Computed values

| Crystal | Symmetry | Case | Theory | Remark | Real part of the refractive index at 589 nm (provided the direct gap exceeds the photon energy) | Birefringence Δn at 589 nm for a photon energy below the direct gap |
|---|---|---|---|---|---|---|
| Li$_{7}$TaO$_{6}$ | R3, #146 | gap: HSE06, wavelength: 589, thickness: 500 | r2SCAN with independent particles and HSE06's gap, at 589 nm | - | 1.814 | 0.036 |
| Ca$_{4}$Mg$_{3}$H$_{14}$ | P$\bar{6}$2m, #189 | gap: G0W0, wavelength: 589, thickness: 500 | r2SCAN with independent particles and G0W0's gap, at 589 nm | - | 1.88 | 0.050 |
| LiMgBN2 | I-4m2 | gap: own, wavelength: 589, thickness: 500 | r2SCAN with independent particles and r2SCANh's gap, at 589 nm | - | 1.774 | 0.262 |
| Cd$_{4}$BeS$_{5}$ | I$\bar{4}$, #82 | gap: HSE06, wavelength: 589, thickness: 30 | r2SCAN with independent particles and HSE06's gap, at 589 nm | - | 2.43 | 0.009 |
| clinokurchatovite (CaMgB$_{2}$O$_{5}$) | - | gap: HSE06, wavelength: 589, thickness: 500 | r2SCAN with independent particles and HSE06's gap, at 589 nm | - | 1.67 | 0.042 |
| NdGaO3 | Pnma | gap: HSE06, wavelength: 589, thickness: 500 | r2SCAN with independent particles and HSE06's gap, at 589 nm | 4f levels left out | 2.07 | 0.035 |
| TiGeO$_{4}$ | Cmmm, #65 | gap: own, wavelength: 589, thickness: 500 | r2SCAN with independent particles and r2SCANh's gap, at 589 nm | - | 2.306 | 0.172 |
| KSbB$_{2}$O$_{6}$ | Cc, #9 | gap: HSE06, wavelength: 589, thickness: 500 | r2SCAN with independent particles and HSE06's gap, at 589 nm | - | 1.68 | 0.085 |
| BaCrO$_{4}$ | Pnma, #62 | gap: HSE06, wavelength: 589, thickness: 500 | r2SCAN with independent particles and HSE06's gap, at 589 nm | - | 2.09 | 0.044 |
| SrAlSiN$_{3}$ | Cc, #9 | gap: HSE06, wavelength: 589, thickness: 500 | r2SCAN with independent particles and HSE06's gap, at 589 nm | - | 2.12 | 0.066 |
| CuNbO$_{3}$ | C2/m, #12 | gap: HSE06, wavelength: 589, thickness: 500 | r2SCAN with independent particles and HSE06's gap, at 589 nm | - | 2.446 | 0.252 |
| gamma-CuI | F-43m | gap: HSE06, wavelength: 589, thickness: 500 | r2SCAN+rVV10 with independent particles and HSE06's gap, at 589 nm | - | 2.42 | 0.000 |
| normal spinel MgAl$_{2}$O$_{4}$ | - | gap: HSE06, wavelength: 589, thickness: 500 | r2SCAN with independent particles and HSE06's gap, at 589 nm | - | 1.676 | 0.000 |
| cubic Sc$_{2}$O$_{3}$ | - | gap: HSE06, wavelength: 589, thickness: 500 | r2SCAN with independent particles and HSE06's gap, at 589 nm | - | 2.011 | 0.000 |